Calculated properties

Compound  Method  Remark  Result
CH3CHO_ads → CH3CO_ads + H_ads on silicon-terminated CoSi2(111)  r2SCAN+rVV10//rev-vdW-DF2  the same calculation in rev-vdW-DF2 missed its lab check  energy barrier for the surface reaction from the adsorbed initial state 0.62 eV; transition-state energy referenced to the vapour-phase reactant -0.67 eV
Hf(NH)I* → Hf(HI)N* on Hf/N-terminated HfN(100)  optB88-vdW//rev-vdW-DF2  the same calculation in rev-vdW-DF2 missed its lab check; the program warned about an electronic state  energy barrier for the surface reaction from the adsorbed initial state 3.38 eV
dissociation of adsorbed cyclo[CCCH2CH2CCHCH2CH] into cyclo[CCCH2CH2CCCH2CH]* and H* on Ru(0001)  RPBE//rev-vdW-DF2  -  energy barrier for the surface reaction from the adsorbed initial state 0.32 eV
reaction Al(EtCp)* → Al* + (EtCp)* on Al-terminated RuAl(100)  RPBE//rev-vdW-DF2  DFT didn't follow the whole path  energy barrier for the surface reaction from the adsorbed initial state 0.70 eV; transition-state energy referenced to the vapour-phase reactant 0.56 eV